Computed values

Formula	Symmetry	System	Method	Result
PdTa2S3Te2Se	-	freestanding sheet	DFT (PBEsol)	theoretical band gap 0.00 eV
orthorhombic SnSi2Ge3	Imm2	(010) slab, d_slab = 18.2 Å, hydrogen termination	HSE06 hybrid DFT	ionization energy 4.45 eV
monoclinic Si3GeC2	Cc	(010) slab, t_film = 10.1 Å	DFT (PBE)	electron affinity χ 4.75 eV
orthorhombic SnHfO4	Cmmm	(100) slab, t_film = 10.2 Å	DFT (PBEsol)	surface energy γ 1.13 J/m^2